DFT results

Ag4HgGe2S7 (Cc), (33-2)-oriented surface by r²SCAN+rVV10 (remark: perhaps lowered by a distortion) => surface energy per unit area 0.46 J/m^2
PrRh2Zn4 (P42/mnm), (211) surface by r2SCAN => surface energy per unit area 1.25 J/m^2
C14 SrMg2, (10-11)-oriented surface by r2SCAN => surface energy per unit area 0.69 J/m^2
CuPt5Se8 (F-43m), (111)-oriented surface by r2SCAN => surface energy per unit area 0.56 J/m^2
Ni16GeP5 (P-1), (1-30)-oriented surface, spin polarisation off by r2SCAN => surface energy per unit area 1.77 J/m^2
Y8Sc7SbO24 (P-1), (201)-oriented surface by r2SCAN => surface energy per unit area 1.14 J/m^2
Fe5Ni3 (P4/mmm), (103)-oriented surface by r2SCAN => surface energy per unit area 2.47 J/m^2
KSn3Te4 (Cmmm), (201)-oriented surface by PBEsol => surface energy per unit area 0.20 J/m^2
Cs2Ba2(CO3)3 (I2_13), (301)-oriented surface by r²SCAN+rVV10 (remark: may be polar) => surface energy per unit area 0.60 J/m^2
CsK3Li12Si4O16 (I4/m), (211)-oriented surface by r2SCAN => surface energy per unit area 0.70 J/m^2
Pd3B (Pnma), (001)-oriented surface by RPBE => surface energy per unit area 1.07 J/m^2
HgBeTe2 (I-42d), (110)-oriented surface by r2SCAN => surface energy per unit area 0.26 J/m^2